interstitial C near the interface between nitrided SiO2 and the polar faces of 4H-SiC, 5.6 Å into the amorphous SiO2 from interface 2, the C face, (000-1), of 4H-SiC against nitrided SiO2, bonded to 2 O + 1 Si at charge +2, bonded to 1 O + 2 Si at charge -2 by HISS (remark: one site in one model; shallow levels aren't counted; includes a wider rearrangement of the stack; its rebonding leaves an atom further out short of a bond; involves a charge that breaks a bond of the interface's own; the defect moves or rebonds away from this site) => stable charge state at the VBM of 4H-SiC 2 e, stable charge state at the CBM of 4H-SiC -2 e